We ran optB88-vdW//rev-vdW-DF2 on SiH$_3$SiH$_2$ adsorbate on RuSi(110) in the CsCl structure, terminated by both Ru and Si, carrying 14.4 preadsorbed F per nm² (0.97 nm² of surface per periodic cell) (remark: the same calculation in rev-vdW-DF2 missed its lab check on clean surfaces; the surface itself rearranges; the layer rearranges into a lower form than its reference; an adsorbed state may be short-lived; the search may have missed a lower arrangement of the layer; may include a further rebuilding of the surface; the layer is metastable) and found that its formation energy (reference species: SiH$_4$(g), H$_2$(g)) is 0.40 eV.
We ran rev-vdW-DF2 on atomic Si adsorbed on Si-terminated tetragonal WSi2(112) precovered with 4.8 Cl per nm² (1.24 nm² of surface per periodic cell) (remark: this method missed its lab check on clean surfaces) and found that its formation energy (reference species: SiH$_4$(g), H$_2$(g)) is -0.27 eV and its E$_{ads}$ − E$_{ads}$(clean surface), positive if weaker is -0.11 eV.